vdW-DF-cx run on Ca2VO3 (Immm, #71), +1.6% uniaxial strain along [010] finished: magnetic moment = 0.00 μB per atom